Relaxed structures from a DFT study of Al(C2H5)3 adsorbed on Al/Ni-terminated NiAl(110) precovered with 3.0 (EtCp) per nm²

They can include metastable forms and reference structures, such as a clean host or a free molecule. Learned potentials proposed many of the starting structures, and made any amorphous part.

A slab (Al57C41H60Ni56), relaxed in rev-vdW-DF2 with the first 56 atoms held:
214
Lattice="14.112 0 0 -4.704 11.6418 0 0 0 27.5" pbc="T T F"
Ni 0 0 6
Ni 7.056 0 6
Al 4.704 0.832 6
Al 11.76 0.832 6
Ni 2.352 1.663 6
Ni 9.408 1.663 6
Al 0 2.495 6
Al 7.056 2.495 6
Ni 4.704 3.326 6
Ni 11.76 3.326 6
Al 2.352 4.158 6
Al 9.408 4.158 6
Ni 0 4.989 6
Ni 7.056 4.989 6
Al -2.352 5.821 6
Al 4.704 5.821 6
Ni 2.352 6.652 6
Ni 9.408 6.652 6
Al 0 7.484 6
Al 7.056 7.484 6
Ni -2.352 8.316 6
Ni 4.704 8.316 6
Al 2.352 9.147 6
Al 9.408 9.147 6
Ni 0 9.979 6
Ni 7.056 9.979 6
Al -2.352 10.81 6
Al 4.704 10.81 6
Ni 3.528 0 8.037
Ni 10.584 0 8.037
Al 1.176 0.832 8.037
Al 8.232 0.832 8.037
Ni 5.88 1.663 8.037
Ni 12.936 1.663 8.037
Al 3.528 2.495 8.037
Al 10.584 2.495 8.037
Ni 1.176 3.326 8.037
Ni 8.232 3.326 8.037
Al -1.176 4.158 8.037
Al 5.88 4.158 8.037
Ni 3.528 4.989 8.037
Ni 10.584 4.989 8.037
Al 1.176 5.821 8.037
Al 8.232 5.821 8.037
Ni -1.176 6.652 8.037
Ni 5.88 6.652 8.037
Al 3.528 7.484 8.037
Al 10.584 7.484 8.037
Ni 1.176 8.316 8.037
Ni 8.232 8.316 8.037
Al -1.176 9.147 8.037
Al 5.88 9.147 8.037
Ni -3.528 9.979 8.037
Ni 3.528 9.979 8.037
Al 1.176 10.81 8.037
Al 8.232 10.81 8.037
Al 4.702 0.838 10.003
Al -0.01 2.503 10.021
Al 7.053 2.491 10.01
Ni 4.699 3.333 10.038
Ni 11.764 3.325 9.992
Al 9.414 4.141 10.027
Ni -0.018 5.012 10.049
Ni 2.37 11.615 10.042
Ni 0.007 0.013 10.082
Al 11.743 0.818 10.076
Ni 9.429 1.632 10.067
Ni 2.329 1.663 10.069
Al 2.383 4.179 10.073
Ni 7.067 5.004 10.067
Al -2.338 5.837 10.057
Al 4.696 5.799 10.089
Ni 2.343 6.663 10.069
Ni 9.394 6.653 10.073
Al -0.012 7.492 10.124
Al 7.074 7.481 10.064
Ni -2.34 8.329 10.12
Ni 4.733 8.329 10.078
Al 2.346 9.14 10.078
Al 9.407 9.157 10.086
Ni -0.027 9.953 10.055
Ni 7.046 9.964 10.131
Al -2.382 10.819 10.073
Al 4.71 10.803 10.133
Ni 3.549 0.095 11.926
Ni 5.873 1.669 11.932
Ni 1.145 3.342 11.921
Ni 8.222 3.272 11.927
Ni 10.588 4.973 11.935
Ni 12.955 1.694 11.952
Ni 5.926 6.585 11.994
Al 3.587 7.454 12.03
Al 1.109 10.862 12.039
Al 8.19 0.866 12.108
Al 3.549 2.523 12.095
Al 10.611 2.559 12.123
Al -1.203 4.105 12.118
Al 5.895 4.094 12.104
Al 1.159 5.794 12.063
Al 10.578 7.457 12.091
Ni 1.271 8.255 12.142
Ni 8.277 8.277 12.073
Al 5.893 9.112 12.136
Al -1.213 9.238 12.133
Ni 3.394 10.018 12.126
Ni -3.595 10.05 12.08
Al 8.22 10.873 12.115
Ni 10.578 0.114 12.19
Ni 3.514 4.974 12.237
Al 8.294 5.703 12.171
Ni -1.218 6.57 12.163
Al 1.151 0.929 12.27
H 6.297 6.748 13.945
C 7.405 6.704 14.014
C 3.581 10.977 14.042
C 9.514 0.181 14.124
C -0.268 6.472 14.113
C 0.993 7.273 14.052
C -1.344 7.424 14.116
C 0.645 8.668 14.097
C -0.818 8.798 14.148
C 5.446 9.517 14.146
C 3.979 9.596 14.08
C 5.924 10.913 14.133
H 2.96 0.104 14.153
C 1.872 0.121 14.298
C 8.223 7.867 14.293
H 7.841 8.88 14.332
H -3.262 9.555 14.332
C 3.328 4.653 14.402
H 2.243 4.773 14.401
C -3.645 10.57 14.41
C 8.112 5.569 14.544
H 1.908 6.899 14.514
H -2.314 7.165 14.543
H 3.349 8.824 14.523
H 1.294 9.423 14.545
H 2.642 11.329 14.478
H 7.728 4.55 14.573
H 6.871 11.204 14.586
H 8.784 2.146 14.696
H 3.406 2.401 14.655
H 0.33 4.439 14.659
C 3.887 3.367 14.798
H -1.381 4.791 14.822
H 5.895 8.802 14.846
H -1.261 9.539 14.82
C 1.133 1.188 14.889
H 10.516 1.904 14.911
H 4.077 6.72 14.927
H 5.162 0.778 15.008
C 9.537 1.406 15.017
H 1.457 2.222 14.989
C -0.378 5.226 14.974
C 4.192 5.641 15.007
C 9.342 7.418 15.05
C 9.296 10.94 15.125
C 9.281 6.027 15.2
C -0.075 0.673 15.407
H 10.492 4.281 15.405
H 6.889 2.496 15.51
C 5.042 3.557 15.534
H 10.079 8.066 15.524
H 8.538 10.252 15.495
H 12.793 2.39 15.674
C 5.227 4.98 15.682
C 10.201 5.164 16.004
C 5.338 1.094 16.051
C 5.944 2.497 16.088
H 6.123 5.447 16.086
C 13.052 1.462 16.214
H 11.125 5.717 16.23
H 12.12 0.887 16.323
H 6.006 0.358 16.526
C 9.303 1.004 16.481
C -0.167 5.565 16.455
H 8.306 0.561 16.62
H 4.375 1.063 16.584
H 0.859 5.912 16.643
H 2.387 7.577 16.605
H 10.041 0.256 16.809
H -0.856 6.36 16.779
H 4.007 8.236 16.827
H 9.38 1.876 17.145
H 6.231 2.765 17.12
H 2.384 3.863 17.14
H 8.631 4.149 17.143
H -0.337 4.681 17.086
H 6.95 7.052 17.203
C 9.56 4.71 17.325
C 3.237 7.603 17.311
C -0.525 1.809 17.613
H 0.408 2.389 17.552
Al 4.016 5.784 17.66
H 10.246 4.065 17.894
H 9.305 5.578 17.951
C 2.787 4.276 18.084
H -0.31 0.892 18.182
H 12.852 2.4 18.181
C 6.616 7.133 18.255
H 6.076 8.091 18.338
H 4.27 2.69 18.423
H 2.394 9.303 18.461
H 1.907 4.687 18.615
H 6.31 5.01 18.643
C 2.78 8.28 18.617
C 5.73 5.951 18.68
C 3.399 3.142 18.923
H 7.533 7.228 18.862
H 2.686 2.324 19.127
H 1.976 7.708 19.108
H 3.605 8.358 19.344
H 5.457 6.071 19.747
H 3.755 3.509 19.899

A slab (Al57C41H60Ni56), relaxed in rev-vdW-DF2 with the first 56 atoms held:
214
Lattice="14.112 0 0 -4.704 11.6418 0 0 0 27.5" pbc="T T F"
Ni 0 0 6
Ni 7.056 0 6
Al 4.704 0.832 6
Al 11.76 0.832 6
Ni 2.352 1.663 6
Ni 9.408 1.663 6
Al 0 2.495 6
Al 7.056 2.495 6
Ni 4.704 3.326 6
Ni 11.76 3.326 6
Al 2.352 4.158 6
Al 9.408 4.158 6
Ni 0 4.989 6
Ni 7.056 4.989 6
Al -2.352 5.821 6
Al 4.704 5.821 6
Ni 2.352 6.652 6
Ni 9.408 6.652 6
Al 0 7.484 6
Al 7.056 7.484 6
Ni -2.352 8.316 6
Ni 4.704 8.316 6
Al 2.352 9.147 6
Al 9.408 9.147 6
Ni 0 9.979 6
Ni 7.056 9.979 6
Al -2.352 10.81 6
Al 4.704 10.81 6
Ni 3.528 0 8.037
Ni 10.584 0 8.037
Al 1.176 0.832 8.037
Al 8.232 0.832 8.037
Ni 5.88 1.663 8.037
Ni 12.936 1.663 8.037
Al 3.528 2.495 8.037
Al 10.584 2.495 8.037
Ni 1.176 3.326 8.037
Ni 8.232 3.326 8.037
Al -1.176 4.158 8.037
Al 5.88 4.158 8.037
Ni 3.528 4.989 8.037
Ni 10.584 4.989 8.037
Al 1.176 5.821 8.037
Al 8.232 5.821 8.037
Ni -1.176 6.652 8.037
Ni 5.88 6.652 8.037
Al 3.528 7.484 8.037
Al 10.584 7.484 8.037
Ni 1.176 8.316 8.037
Ni 8.232 8.316 8.037
Al -1.176 9.147 8.037
Al 5.88 9.147 8.037
Ni -3.528 9.979 8.037
Ni 3.528 9.979 8.037
Al 1.176 10.81 8.037
Al 8.232 10.81 8.037
Al 4.697 0.843 10.003
Al -0.013 2.511 10.022
Al 7.049 2.496 10.011
Ni 4.698 3.34 10.034
Ni 11.762 3.332 9.993
Al 9.411 4.147 10.028
Ni -0.022 5.019 10.05
Ni 2.365 11.621 10.041
Ni 0.002 0.019 10.081
Al 11.74 0.824 10.076
Ni 9.425 1.638 10.067
Ni 2.323 1.669 10.065
Al 2.38 4.186 10.074
Ni 7.062 5.01 10.068
Al -2.341 5.843 10.058
Al 4.692 5.805 10.093
Ni 2.338 6.668 10.071
Ni 9.39 6.659 10.073
Al -0.016 7.497 10.124
Al 7.07 7.486 10.064
Ni -2.345 8.334 10.118
Ni 4.731 8.333 10.08
Al 2.343 9.145 10.078
Al 9.404 9.163 10.088
Ni -0.03 9.958 10.056
Ni 7.043 9.969 10.132
Al -2.385 10.825 10.072
Al 4.706 10.809 10.134
Ni 3.541 0.105 11.929
Ni 5.865 1.677 11.933
Ni 8.215 3.28 11.927
Ni 1.142 3.354 11.924
Ni 10.583 4.983 11.936
Ni 12.95 1.704 11.952
Ni 5.925 6.597 12
Al 3.582 7.463 12.031
Al 1.102 10.871 12.038
Al 8.183 0.875 12.107
Al 3.54 2.534 12.082
Al 10.606 2.57 12.122
Al -1.206 4.117 12.125
Al 5.886 4.102 12.107
Al 1.151 5.802 12.068
Al 10.57 7.468 12.089
Ni 1.265 8.264 12.142
Ni 8.268 8.288 12.073
Al 5.884 9.126 12.137
Al -1.219 9.245 12.126
Ni 3.385 10.027 12.125
Ni -3.6 10.065 12.082
Al 8.216 10.883 12.115
Ni 10.573 0.126 12.189
Ni 3.508 4.989 12.247
Al 8.289 5.71 12.171
Ni -1.225 6.584 12.166
Al 1.147 0.943 12.263
H 6.27 6.775 13.933
C 7.379 6.727 13.997
C 3.568 10.994 14.041
H 2.988 0.088 14.139
C 9.501 0.198 14.122
C -0.284 6.498 14.115
C 0.98 7.294 14.054
C -1.357 7.455 14.11
C 0.638 8.691 14.094
C -0.824 8.827 14.142
C 5.434 9.535 14.145
C 3.966 9.614 14.079
C 5.911 10.931 14.133
C 1.899 0.112 14.282
C 8.199 7.887 14.286
H 7.819 8.901 14.329
H -3.259 9.552 14.342
C 3.33 4.711 14.412
H 2.242 4.796 14.402
C -3.633 10.571 14.392
C 8.079 5.589 14.534
H 1.89 6.917 14.522
H -2.327 7.203 14.542
H 3.337 8.843 14.525
H 1.289 9.445 14.54
H 2.63 11.347 14.476
H 7.687 4.574 14.565
H 6.858 11.223 14.586
H 8.745 2.15 14.699
H 3.477 2.464 14.673
H 0.327 4.489 14.725
C 3.921 3.446 14.831
H -1.394 4.819 14.841
H 5.882 8.821 14.847
H -1.264 9.571 14.812
C 1.165 1.193 14.85
H 10.486 1.942 14.89
H 1.504 2.223 14.947
H 4.009 6.804 14.941
H 5.29 0.924 15.026
C 9.517 1.426 15.012
C -0.4 5.273 15.003
C 4.155 5.73 15.025
C 9.311 7.433 15.051
C 9.302 10.963 15.091
C 9.245 6.043 15.199
C -0.057 0.697 15.359
H 10.44 4.288 15.423
H 10.046 8.079 15.531
H 8.533 10.287 15.46
H 12.796 2.412 15.555
C 5.054 3.675 15.587
H 6.941 2.682 15.668
C 5.195 5.107 15.726
C 10.156 5.179 16.012
C 5.407 1.22 16.084
C 13.062 1.506 16.133
H 6.075 5.604 16.132
C 5.961 2.641 16.18
H 11.085 5.727 16.232
H 12.134 0.928 16.258
C 9.313 1.026 16.481
C -0.228 5.659 16.478
H 6.075 0.496 16.574
H 8.332 0.552 16.633
H 4.421 1.143 16.569
H 2.381 7.678 16.631
H 0.783 6.041 16.675
H 10.078 0.305 16.805
H -0.945 6.444 16.765
H 4.008 8.311 16.877
H 9.368 1.905 17.138
H 2.306 3.976 17.107
H -0.387 4.789 17.131
H 6.17 2.901 17.234
H 8.576 4.191 17.16
C 9.509 4.747 17.337
C 3.221 7.689 17.35
H 0.4 2.5 17.44
H 6.929 7.095 17.352
C -0.526 1.911 17.519
Al 3.965 5.855 17.694
H 10.19 4.103 17.915
H 9.259 5.623 17.952
H -0.302 1.018 18.122
H 12.842 2.513 18.063
C 2.704 4.359 18.067
H 4.141 2.727 18.386
C 6.569 7.149 18.397
H 6.042 8.112 18.496
H 2.391 9.399 18.494
H 1.825 4.775 18.595
H 6.222 5.021 18.712
C 2.758 8.369 18.651
C 5.655 5.969 18.762
C 3.278 3.193 18.888
H 7.471 7.209 19.031
H 2.541 2.39 19.069
H 1.938 7.808 19.129
H 3.573 8.43 19.39
H 5.353 6.06 19.824
H 3.635 3.531 19.874

A slab (Al57C41H60Ni56), relaxed in rev-vdW-DF2 with the first 56 atoms held:
214
Lattice="14.112 0 0 -4.704 11.6418 0 0 0 27.5" pbc="T T F"
Ni 0 0 6
Ni 7.056 0 6
Al 4.704 0.832 6
Al 11.76 0.832 6
Ni 2.352 1.663 6
Ni 9.408 1.663 6
Al 0 2.495 6
Al 7.056 2.495 6
Ni 4.704 3.326 6
Ni 11.76 3.326 6
Al 2.352 4.158 6
Al 9.408 4.158 6
Ni 0 4.989 6
Ni 7.056 4.989 6
Al -2.352 5.821 6
Al 4.704 5.821 6
Ni 2.352 6.652 6
Ni 9.408 6.652 6
Al 0 7.484 6
Al 7.056 7.484 6
Ni -2.352 8.316 6
Ni 4.704 8.316 6
Al 2.352 9.147 6
Al 9.408 9.147 6
Ni 0 9.979 6
Ni 7.056 9.979 6
Al -2.352 10.81 6
Al 4.704 10.81 6
Ni 3.528 0 8.037
Ni 10.584 0 8.037
Al 1.176 0.832 8.037
Al 8.232 0.832 8.037
Ni 5.88 1.663 8.037
Ni 12.936 1.663 8.037
Al 3.528 2.495 8.037
Al 10.584 2.495 8.037
Ni 1.176 3.326 8.037
Ni 8.232 3.326 8.037
Al -1.176 4.158 8.037
Al 5.88 4.158 8.037
Ni 3.528 4.989 8.037
Ni 10.584 4.989 8.037
Al 1.176 5.821 8.037
Al 8.232 5.821 8.037
Ni -1.176 6.652 8.037
Ni 5.88 6.652 8.037
Al 3.528 7.484 8.037
Al 10.584 7.484 8.037
Ni 1.176 8.316 8.037
Ni 8.232 8.316 8.037
Al -1.176 9.147 8.037
Al 5.88 9.147 8.037
Ni -3.528 9.979 8.037
Ni 3.528 9.979 8.037
Al 1.176 10.81 8.037
Al 8.232 10.81 8.037
Al 4.695 0.776 10.048
Ni 9.451 1.667 10.025
Al 0.005 2.48 10.035
Al 7.077 2.485 9.987
Ni 4.729 3.326 10.043
Ni 11.775 3.326 10.003
Ni -0.009 4.989 10.039
Ni 9.445 6.658 10.047
Al 7.077 7.48 10.033
Ni -2.345 8.267 10.026
Al 9.42 9.155 10.02
Ni 0.035 0.004 10.087
Al 11.762 0.801 10.057
Ni 2.317 1.587 10.083
Al 2.373 4.144 10.055
Al 9.45 4.184 10.081
Ni 7.051 4.979 10.053
Al 4.703 5.811 10.056
Al 11.725 5.776 10.099
Ni 2.351 6.614 10.143
Al 0.007 7.448 10.105
Ni 4.729 8.335 10.128
Al 2.379 9.108 10.117
Ni 0.047 9.917 10.14
Ni 7.039 9.963 10.101
Al -2.312 10.776 10.099
Al 4.731 10.82 10.054
Ni 2.35 11.587 10.07
Ni 12.938 1.644 11.924
Ni 5.919 1.681 11.867
Ni 1.192 3.279 11.925
Ni 8.219 3.315 11.912
Ni 5.932 6.643 11.946
Ni 8.295 8.313 11.949
Al 8.215 0.914 12.014
Al 3.523 2.455 12.011
Ni 3.597 4.929 12.042
Ni -1.272 6.557 12.021
Ni -3.548 9.949 11.965
Ni 3.626 10.056 12.033
Ni 10.588 0.021 12.116
Al 10.619 2.507 12.06
Al -1.153 4.101 12.111
Al 8.234 5.84 12.067
Ni 1.159 8.271 12.081
Al 8.26 10.787 12.135
Ni -1.121 11.62 12.087
Al 5.925 4.088 12.217
Al 1.192 5.73 12.238
Al 3.517 7.466 12.18
Al 10.586 7.511 12.175
Al -1.215 9.085 12.162
Al 5.983 9.071 12.243
Al 1.216 10.804 12.265
Ni 10.497 4.982 12.393
Al 1.189 0.794 12.468
H 3.673 5.065 13.887
H 0.887 8.352 13.868
H 3.809 10.407 13.938
H 3.568 0.444 13.979
C 4.715 4.636 13.987
C 1.602 7.474 13.992
C 4.927 10.389 13.954
H 5.835 6.599 14.146
C -0.392 11.254 14.086
H -0.218 1.422 14.314
H 8.764 5.422 14.297
Al 11.848 5.586 14.333
C 5.673 11.575 14.317
H 6.147 0.897 14.402
H 9.915 0.911 14.441
C 9.732 4.899 14.398
C 5.774 5.545 14.426
H 0.065 5.898 14.43
C 0.797 1.046 14.542
H 8.643 3.016 14.46
C 5.69 9.263 14.468
C 1.084 6.247 14.558
H 5.275 8.274 14.632
C 0.954 11.577 14.57
C 2.845 7.713 14.692
H 3.346 8.671 14.673
H 4.216 2.583 14.791
H 12.278 3.067 14.78
C 4.888 3.443 14.794
H -0.303 3.879 14.768
H -1.787 9.651 14.775
C -0.791 10.081 14.818
H 10.347 2.869 14.966
H 1.778 3.043 14.988
C 9.461 3.52 15.002
H -3.01 7.952 14.989
H 9.761 10.528 15.063
C 6.819 11.155 15.065
C -1.331 3.976 15.159
H 10.12 5.539 15.231
C 6.825 9.759 15.165
C 1.647 1.997 15.268
H 8.733 8.788 15.326
C -3.843 11.452 15.33
C 6.529 4.907 15.403
H 12.248 0.19 15.516
C -2.366 7.214 15.507
H -1.36 7.657 15.51
C 5.981 3.612 15.643
C 1.944 5.823 15.585
C 1.301 10.656 15.576
C 3.01 6.736 15.7
C 0.231 9.727 15.697
H 7.365 5.349 15.944
H 7.369 7.848 15.91
C 7.787 8.87 15.895
H 9.169 3.601 16.065
H 1.78 4.955 16.225
H 3.14 11.575 16.17
C 1.691 0.013 16.402
C 2.179 1.377 16.378
H 7.428 2.212 16.38
H 0.213 8.883 16.389
H 3.129 9.82 16.354
C 2.505 10.724 16.469
H 4.789 7.488 16.639
H 5.751 1.794 16.713
C 6.453 2.639 16.679
C -1.273 3.919 16.693
H 4.527 5.755 16.849
C 4.012 6.728 16.817
H -0.775 2.996 17.039
H 10.257 6.608 17.025
C -2.851 7.063 16.959
H 3.484 2.918 17.085
H 11.835 3.944 17.147
H -0.707 4.769 17.108
H -2.729 10.91 17.147
C 8.069 9.335 17.328
H 8.53 10.333 17.338
C 3.012 1.995 17.459
H -2.918 8.042 17.466
H -2.176 6.433 17.555
H 3.831 1.306 17.737
H 8.753 8.642 17.836
H 7.134 9.386 17.908
C 2.128 10.852 17.953
H 6.23 0.112 18.135
C 6.593 3.261 18.073
H 7.322 4.085 18.075
C 3.349 6.987 18.18
H 2.839 7.961 18.196
H 1.534 9.987 18.283
H 5.63 3.667 18.42
H 2.6 6.213 18.406
H 1.392 3.038 18.484
H 3.03 10.904 18.581
C 2.189 2.316 18.717
H 6.934 2.514 18.806
H 4.099 6.979 18.985
H 1.709 1.411 19.117
H 2.824 2.744 19.508

A slab (Al57C41H60Ni56), relaxed in rev-vdW-DF2 with the first 56 atoms held:
214
Lattice="14.112 0 0 -4.704 11.6418 0 0 0 27.5" pbc="T T F"
Ni 0 0 6
Ni 7.056 0 6
Al 4.704 0.832 6
Al 11.76 0.832 6
Ni 2.352 1.663 6
Ni 9.408 1.663 6
Al 0 2.495 6
Al 7.056 2.495 6
Ni 4.704 3.326 6
Ni 11.76 3.326 6
Al 2.352 4.158 6
Al 9.408 4.158 6
Ni 0 4.989 6
Ni 7.056 4.989 6
Al -2.352 5.821 6
Al 4.704 5.821 6
Ni 2.352 6.652 6
Ni 9.408 6.652 6
Al 0 7.484 6
Al 7.056 7.484 6
Ni -2.352 8.316 6
Ni 4.704 8.316 6
Al 2.352 9.147 6
Al 9.408 9.147 6
Ni 0 9.979 6
Ni 7.056 9.979 6
Al -2.352 10.81 6
Al 4.704 10.81 6
Ni 3.528 0 8.037
Ni 10.584 0 8.037
Al 1.176 0.832 8.037
Al 8.232 0.832 8.037
Ni 5.88 1.663 8.037
Ni 12.936 1.663 8.037
Al 3.528 2.495 8.037
Al 10.584 2.495 8.037
Ni 1.176 3.326 8.037
Ni 8.232 3.326 8.037
Al -1.176 4.158 8.037
Al 5.88 4.158 8.037
Ni 3.528 4.989 8.037
Ni 10.584 4.989 8.037
Al 1.176 5.821 8.037
Al 8.232 5.821 8.037
Ni -1.176 6.652 8.037
Ni 5.88 6.652 8.037
Al 3.528 7.484 8.037
Al 10.584 7.484 8.037
Ni 1.176 8.316 8.037
Ni 8.232 8.316 8.037
Al -1.176 9.147 8.037
Al 5.88 9.147 8.037
Ni -3.528 9.979 8.037
Ni 3.528 9.979 8.037
Al 1.176 10.81 8.037
Al 8.232 10.81 8.037
Al 4.712 0.839 10.003
Al 0.003 2.495 10.04
Al 7.05 2.497 10.014
Ni 11.765 3.323 9.992
Al 9.418 4.146 10.031
Al 2.364 4.161 10.041
Al 4.701 5.806 10.022
Ni 2.323 6.684 10.029
Al 9.393 9.139 10.049
Ni 2.379 11.623 10.045
Ni 0.011 0.014 10.077
Al 11.743 0.814 10.074
Ni 9.43 1.641 10.07
Ni 2.354 1.675 10.109
Ni 4.676 3.31 10.077
Ni -0.013 5.011 10.051
Ni 7.068 4.997 10.064
Al -2.328 5.831 10.068
Ni 9.41 6.65 10.09
Al -0.013 7.482 10.129
Al 7.078 7.478 10.072
Ni -2.328 8.313 10.088
Ni 4.719 8.342 10.08
Al 2.35 9.148 10.069
Ni -0.021 9.935 10.061
Ni 7.038 9.957 10.121
Al -2.37 10.826 10.057
Al 4.717 10.811 10.134
Ni 3.557 0.103 11.903
Ni 5.875 1.665 11.933
Ni 12.94 1.684 11.945
Ni 1.21 3.32 11.937
Ni 8.223 3.285 11.928
Ni 10.594 4.981 11.939
Ni 5.859 6.565 11.936
Ni -3.584 9.984 11.949
Ni 3.549 4.964 11.976
Al 3.561 7.431 12.04
Al 1.114 10.866 12.036
Al 8.193 0.868 12.107
Al 10.611 2.57 12.129
Al -1.177 4.087 12.115
Al 5.898 4.103 12.135
Al 1.215 5.766 12.083
Al 10.613 7.453 12.117
Ni 1.236 8.308 12.109
Ni 8.306 8.281 12.075
Al 5.907 9.085 12.136
Ni 3.42 9.995 12.104
Al 8.221 10.851 12.101
Ni 10.572 0.136 12.195
Al 8.273 5.72 12.189
Ni -1.15 6.53 12.174
Al -1.243 9.27 12.16
Al 1.14 0.861 12.341
Al 3.581 2.522 12.471
H 6.422 6.8 14.031
C 1.099 7.421 14.033
C 3.561 10.906 14.02
C 9.445 0.174 14.117
C -0.058 6.486 14.105
C 7.517 6.744 14.139
C -1.238 7.312 14.125
C 0.603 8.764 14.093
C 4.03 9.551 14.062
C 5.501 9.551 14.137
C 5.906 10.969 14.137
C -0.864 8.736 14.165
C 8.376 7.891 14.31
C 1.324 0.431 14.442
H 2.417 0.483 14.402
H 8.028 8.916 14.403
H 2.604 11.214 14.447
H 3.323 5.001 14.5
H 2.062 7.136 14.461
H 3.449 8.735 14.497
H 1.183 9.591 14.505
H -3.553 9.831 14.48
H 7.852 4.581 14.646
C 8.246 5.593 14.578
H -2.16 6.952 14.569
H 6.834 11.303 14.604
H 8.628 2.12 14.675
H 0.902 4.625 14.665
H 4.444 0.031 14.751
H 2.603 2.458 14.834
C 3.636 2.79 14.759
C 3.977 4.182 14.798
H -0.854 4.602 14.791
H 5.986 8.857 14.834
H -1.391 9.426 14.833
C -3.978 10.789 14.769
C 9.57 7.411 14.94
C 9.368 1.383 15.035
H 10.346 1.894 15.028
C 0.034 5.237 14.967
H 0.689 2.495 15.144
H 10.754 4.304 15.084
C 9.495 6.024 15.102
C 0.534 1.417 15.153
C 4.74 2.059 15.348
C 5.269 4.302 15.338
H 5.878 5.204 15.339
H 10.358 8.048 15.339
C 4.77 0.593 15.649
C 9.043 11.012 15.6
C 5.735 2.979 15.652
H 5.816 0.291 15.836
C 13.623 0.78 15.835
C 10.474 5.119 15.78
H 3.059 6.706 15.933
H 11.398 5.67 16.011
H 4.699 7.339 16.033
H 6.701 2.74 16.098
H 8.41 10.248 16.055
H 12.331 2.413 16.322
H 7.977 0.544 16.508
C 9.007 0.929 16.459
C 0.142 5.589 16.457
C 3.867 6.938 16.647
H 2.865 0.477 16.731
H 1.051 6.17 16.667
H 9.672 0.121 16.8
C 12.653 1.451 16.761
H -0.722 6.185 16.791
C 3.918 0.184 16.861
H 11.748 0.834 16.873
H 8.967 4.006 16.907
H 7.332 6.679 16.935
H -0.75 10.735 17.011
C 9.92 4.526 17.083
H 0.186 4.673 17.065
H 3.072 8.957 17.116
H 9.086 1.761 17.172
H 2.835 3.229 17.392
Al 4.5 5.204 17.434
H 10.63 3.809 17.521
C 3.382 8.021 17.621
H 4.289 0.667 17.776
H 9.728 5.318 17.82
C 7.039 6.672 17.998
C 13.262 1.707 18.149
H 0.048 2.338 18.072
C 3.185 3.912 18.189
H 6.887 4.508 18.229
H 6.44 7.582 18.166
H 2.516 7.677 18.21
H 4.165 8.298 18.345
C 6.254 5.404 18.369
H 2.283 4.47 18.506
H 13.563 0.76 18.621
H 7.968 6.792 18.582
H 12.541 2.207 18.814
H 4.645 2.555 19.116
C 3.718 3.092 19.377
H 6.031 5.417 19.454
H 2.997 2.337 19.736
H 3.965 3.737 20.234
